Calculations on Fe3Mn2Ge3 in R-3m with rVV10 (remark: doubtful) yield a heat of formation of 0.0 eV/atom. With OFR2, we obtain for GaZnTiHf in I-4m2 (remark: doubtful: it includes the strain energy of another functional's geometry) a heat of formation of -0.3 eV/atom.